{"formula": "rutile MgF2", "measured": "band gap 12.0 eV", "xc": "GGA-PBEsol", "theoretical E_gap [eV]": 6.9}
{"formula": "C2H6Mg", "sg": "P21/c, no. 14", "xc": "SCAN+rVV10", "electron effective mass [m0]": 0.44}